Calculated properties

Q: What does r²SCAN+rVV10 give for an isolated slab of 6 cation layers cut parallel to the (100) plane of β-Ga2O3 (space group C2/m) (indexed on a 12.2 × 3.0 × 5.8 Å cell, 2×1 cell, bare, doped with 1 Si for Ga and 1 N for O per 35 Å² cell, dopants in the middle layers) (remark: not checked against measurements)?
A: The shortest Si–N distance is 1.72 Å and the change in bond vectors far from the dopant atoms (mean) is 0.01 Å.